Computed values

[ωB97X-D3(BJ)] gaseous thd, name: the neutral radical of the 2,2,6,6-tetramethyl-3,5-heptanedionato ligand: Hirshfeld spin population of the CH fragment = 0.59
[ωB97X-D3(BJ)] gaseous C2HF3⁻, doublet, anion of: trifluoroethylene (remark: the ion is at best metastable): Hirshfeld spin population of the CH fragment = 0.40, Hirshfeld spin population on the C atom not bonded to H = 0.43